First-principles data

| Crystal | Space group | Theory | ΔEf [eV/atom] |
|---|---|---|---|
| Sn₂Se₃S | Fmm2 | BEEF-vdW | -0.2 |